Computed values

Q: What does r²SCAN+rVV10 give for a free-standing (001) slab of tetragonal (P42/nmc) Hf0.5Zr0.5O2 with 6 cation layers (cations ordered in alternating Hf and Zr planes, 4 H2O added to each face of the 26 Å² surface cell, Miller indices for a 3.6 × 3.6 × 5.2 Å cell) (remark: not checked against measurements; it may have no barrier to the lower form; some molecules are loosely bound and turn easily; sensitive to the arrangement of H; only metastable)?
A: The average bond length d_avg of O coordinated to 2 metal atoms at the surface with lower E_vac is 2.03 Å, the average net charge from Bader partitioning for oxygen bonded to 2 cations at the surface with the lower vacuum energy level is -1.27 e, the average bond length d_avg of O coordinated to 4 metal atoms at the surface with lower E_vac is 2.22 Å, the average net charge from Bader partitioning for oxygen bonded to 4 cations at the surface with the lower vacuum energy level is -1.33 e, the average bond length d of OH with 2 cation neighbors on the lower-vacuum-level side is 2.24 Å and the mean Bader charge on OH coordinated to 2 cations on the lower-vacuum-level side is -0.70 e.